First-principles data

crystal & case & method & remark & D(0 K) [eV] \\
\hline
gas-phase fragmentation of the Ni(CO)(PF₃)⁻ anion to Ni(PF₃)⁻ and neutral CO & - & ωB97M-V//ωB97X-D3(BJ) & not checked against measurements; the double hybrid and the other functionals disagree & 1.65 \\
gas-phase dissociation IrMeF⁺ (rearranged) → IrMe + F⁺ & - & ωB97M-V//ωB97X-D3(BJ) & not checked against measurements & 12.80 \\
the gas-phase dissociation MoCp(OH)2⁺ → Mo(OH)2 + Cp⁺ & - & ωB97M-V//ωB97X-D3(BJ) & not checked against measurements; a ground state's spin is unsure & 5.69 \\
loss of O⁺ from gas-phase ClOF⁺ leaving neutral ClF & - & ωB97M-V//ωB97X-D3(BJ) & not checked against measurements & 4.81 \\
the gas-phase dissociation Ga(MeCp)Me⁺ → Ga(MeCp)⁺ + CH3 & - & ωB97M-V//ωB97X-D3(BJ) & not checked against measurements & 2.90 \\
loss of C⁻ from gaseous C₂F⁻ to give CF & parent molecule: fluoroethynyl radical & ωB97M-V//ωB97X-D3(BJ) & not checked against measurements & 7.08 \\
the gas-phase dissociation Ru(CO)2(CNMe)⁺ → Ru(CO)2 + CNMe⁺ & CNMe: methyl isocyanide & ωB97M-V//ωB97X-D3(BJ) & not checked against measurements; unsure, as CCSD(T) disagrees & 6.96 \\
gas-phase dissociation TiCl4(SMe2)⁺ (in loosely held pieces) → TiCl3(SMe2) + Cl⁺ & - & ωB97M-V//ωB97X-D3(BJ) & not checked against measurements & 7.28 \\
gas-phase dissociation Me2SO2⁻ (in loosely held pieces) → CH3SO2CH2⁻ + H & parent molecule: dimethyl sulfone & ωB97M-V//ωB97X-D3(BJ) & not checked against measurements; the ion is at best metastable; a dipole-bound anion wouldn't show in this basis & 1.89 \\
loss of Br⁺ from gas-phase GaFBr₂⁺ leaving neutral GaFBr & - & ωB97M-V//ωB97X-D3(BJ) & not checked against measurements & 4.28 \\
gas-phase dissociation InMe(NCO)⁻ → In(NCO) + CH3⁻ & - & ωB97M-V//ωB97X-D3(BJ) & not checked against measurements & 2.85 \\
gas-phase dissociation GaCl2(NMe3)⁺ → GaCl2 + NMe3⁺ & - & ωB97M-V//ωB97X-D3(BJ) & not checked against measurements & 2.63 \\
the gas-phase dissociation GeCl2(NH3)⁺ → GeCl2⁺ + NH3 & - & ωB97M-V//ωB97X-D3(BJ) & not checked against measurements & 2.29 \\
gas-phase dissociation SnMe3(NCO)⁻ → SnMe3 + NCO⁻ & - & ωB97M-V//ωB97X-D3(BJ) & not checked against measurements & 0.85 \\
loss of Br⁺ from gas-phase ZnFBr⁺ leaving neutral ZnF & - & ωB97M-V//ωB97X-D3(BJ) & not checked against measurements & 4.40 \\
the gas-phase dissociation InF(NH2)2⁻ → InF(NH2)⁻ + NH2 & - & ωB97M-V//ωB97X-D3(BJ) & not checked against measurements & 1.57 \\